DFT results

Crystal & Case & Method & Remark & Free-energy increase ΔG at 25 °C between the two states identified by ωB97M-V as setting the barrier [kJ mol⁻¹] \\
\hline
aqueous cleavage of the Si-H bond of Si(SiH3)(NH2)(OH)-H (a cluster model of silicon with nitrogen) by OH⁻ & associative attack at 1 molar etchant, with 3 more water molecules included explicitly & B3LYP-D4/C-PCM & this method missed its lab check & 55.8 \\